First-principles data

amorphous SiO2 with 4.1 OH per nm², band of the bend of OH bonded to Si (mixed with the antisymmetric Si-O stretch of O bonded to two Si; the lower in wavenumber of 2 such; one mode per cell) at the reacting site before the step O-H* + O-SiMe2(NMe2)* → (O)2SiMe2* + HNMe2 (earlier: SiMe2(NMe2)2 binds at O-H and loses NMe2 as HNMe2), 1.5 nm² cell by PBEsol (remark: not checked against measurements; one small patch, and a learned potential made the glass) => infrared intensity (per cell, field normal to the surface) 53 km/mol